| Crystal | Symmetry | System | Theory | Remark | Result |
|---|---|---|---|---|---|
| amorphous In-Ga-Zn-O (In:Ga:Zn = 2:1:3) | - | Ga atom (bonded to 4 O; 3.93 Å from the defect) at an O vacancy (charge 0; the missing O was bonded to 2 In, 1 Ga and 1 Zn; nearest metals In at 1.7 Å, Zn at 1.9 Å, Ga at 2.1 Å, In at 2.7 Å and Zn at 3.7 Å) | HSE06 on r²SCAN geometries | such values missed their lab check; a learned potential made the glass; the sign means little, as η is near 1 | quadrupole interaction constant C_Q of the ⁷¹Ga nucleus -13.9 MHz |
| interstitial O near the interface of amorphous Al2O3 on amorphous SiO2 | - | 2.0 Å into the amorphous Al2O3 from interface 1, bonded to 1 Al + 1 O at charge +1, bonded to 3 Al at charge -2 | TASK | one site in one model; includes a wider rearrangement of the stack; not converged with the cell's size; its depth differs with its charge; the same calculation in HSE06 missed its lab check | effective correlation energy U_eff at charge state 0 0.63 eV; effective correlation energy U_eff at charge state -1 0.30 eV |
| all-amorphous HfO₂-on-InGaZn₄O₇ stack | - | O vacancy (charge 0; 2.0 Å into the amorphous InGaZn4O7 from the interface; nearest its centre are Zn at 1.6 Å, Ga at 2.0 Å and Zn at 2.0 Å) in a stack | PBEsol on HSE06 geometries | atoms' shifts narrowly missed their lab check; one small model of the interface; includes a wider rearrangement of the stack; atoms move off their sites | initial-state Zn 2p XPS shift produced by the defect at a single atomic site 1.6 Å from its center 0.87 eV; initial-state Ga 2p XPS shift produced by the defect at a single atomic site 2.0 Å from its center 0.12 eV; initial-state Zn 2p XPS shift produced by the defect at a single atomic site 2.0 Å from its center 0.57 eV; initial-state O 1s XPS shift produced by the defect at a single atomic site 2.4 Å from its center 0.40 eV; initial-state O 1s XPS shift produced by the defect at a single atomic site 2.5 Å from its center 0.31 eV; initial-state O 1s XPS shift produced by the defect at a single atomic site 2.7 Å from its center 0.45 eV |
| BN | F-43m | C on B's site next to a vacancy of B, charge +1, spin 3/2, about Cs symmetry | r²SCAN on HSE06 geometries | - | total spin population on the B atoms -0.07 electrons; total spin population on the C atoms -0.01 electrons; total spin population on the N atoms 3.08 electrons |
| amorphous GaZnO_x (Ga/Zn = 2/1) | - | Ga atom (bonded to 4 O; 2.75 Å from the defect) at interstitial H (charge +1; as a hydroxyl; nearest metals Ga at 2.5 Å, Ga at 2.6 Å, Ga at 2.7 Å, Zn at 2.9 Å and Ga at 2.9 Å) | LAK on r²SCAN geometries | such values missed their lab check; a learned potential made the glass; includes a lasting rearrangement of the glass | quadrupole interaction constant C_Q of the ⁷¹Ga nucleus 7.4 MHz |
| gas-phase dissociative electron attachment e⁻ + NbO(OH)(OiPr)2 → Nb(OH)(OiPr)2⁻ + O | - | - | B2GP-PLYP-D3(BJ)//ωB97X-D3(BJ) | not checked against measurements; spin-contaminated | thermochemical threshold E_th(0 K) 7.86 eV |
| ordered Hf₀.₅Zr₀.₅O₂ | Pc, No. 7 | pair made of strontium at the hafnium position and strontium at the hafnium position, polar orthorhombic phase, Hf and Zr in alternate (001) planes, charge -1, spin 1/2, about C1 symmetry, nucleus: Hf with 7 O at 2.03 to 2.22 Å, 2.11 Å from the atom with the most spin | DD-PBE0 on HSE06 geometries | this charge is never the stable one; the isotropic part lacks core polarization | ¹⁷⁷Hf isotropic hyperfine parameter a_iso -23.3 MHz; ¹⁷⁷Hf dipolar HFC A_dip (A∥ = A_iso + 2A_dip) -0.76 MHz |
| diamond cubic Si | Fd-3m | B on Si's site next to interstitial Cr, charge 0, C3v symmetry, local vibrational mode: the only one found about its light atoms | r2SCAN meta-GGA | further local modes may be missing | kinetic energy distribution (KED) fraction for the B atom in the defect 0.87; squared amplitude of the normalized mass-weighted eigenvector on a Si atom 2.07 Å from the defect B 0.10; angle of the mode eigenvector to a ⟨111⟩ axis at the defect's boron atom 1 deg |